Computed values

r²SCAN gives tetragonal InAl3Sb4 in I-42m, tetragonal a mean atomic volume of 31 A^3/atom.

r²SCAN gives the (01-12) facet of trigonal Y2ZrN3 in P-3m1, trigonal a work function of 1.7 eV.

a fit to the RPA's screening (on r²SCAN's bands) gives cubic CaY2O4 in Fd-3m, cubic an inverse screening length of 1.37 Å⁻¹.

r²SCAN predicts that D03 Fe3Be has an E_form of 0.0 eV/atom.

r²SCAN with independent particles and HSE06's gap gives monoclinic Ba2AuO3 in C2/m, monoclinic a variation of the optical absorption onset with polarisation of 0.49 eV, a high-frequency dielectric constant ε_∞ in the independent-particle approximation of 5.22, a photovoltaic efficiency limit for an absorber thickness of 500 nm of 5.4 % and an optical absorption coefficient α at 589 nm of 0.00 per μm.

r²SCAN predicts that ZrTiRu3RhAlSi in R3m (temperature: 300) has a four-phonon scattering rate of heat-carrying phonons normalized to their total rate at 300 K (Boltzmann equation, r2SCAN functional) of 3.0 % and a Λ at κ_cum/κ_L = 0.5 (r2SCAN phonon BTE, 300 K) of 37.9 nm.

r²SCAN predicts that Ti2TaRe3 in Cmmm has an incompressibility of 260 GPa.

rev-vdW-DF2 predicts that triclinic Bi2Sb2C3H6Te5Cl2 in P-1, triclinic has an E_form of -0.3 eV/atom.

r²SCAN predicts that the (112) surface of ZrWCo in Imma has a surface energy of 2.6 J/m^2.

r²SCAN gives PtSnO4 in P2/m (no spin) an E_form of -1.2 eV/atom.

r²SCAN predicts that BaSr2TiO5 in P4/ncc has a crystal density of 5.12 g/cm^3, a formation energy with respect to competing phases of 19 meV/atom and a cohesive energy E_c of 5.95 eV/atom.

PBEsol, with the gap widened to HSE06's predicts that wurtzite AlP in P63mc (carriers: electrons) has a high-frequency dielectric constant with the band gap corrected to the HSE06 value of 7.5 and a static relative permittivity ε_r with the bandgap opened to match HSE06 of 9.8.

r²SCAN predicts that trigonal Al2Zr5N8 in P-3m1, trigonal has a width of the spectral range with hyperbolic behavior of 0.69 eV, a chroma of 20, a CIELAB L* of 60, a CIELAB a* of 12, a b* (yellowness/blueness) of 16 and a lowest of the three principal plasma energies of 0.11 eV.

r²SCAN+D4 predicts that the (010) facet of orthorhombic PtAg2H2 in Cmcm, orthorhombic has a surface energy of 0.2 J/m^2.

r²SCAN+rVV10 gives IrPS in P213 an E_form of -0.9 eV/atom.

DD-RSH-CAM with spin-orbit coupling predicts that orthorhombic NaMgBr2Cl in Pnma, orthorhombic has a calculated E_gap of 6.8 eV.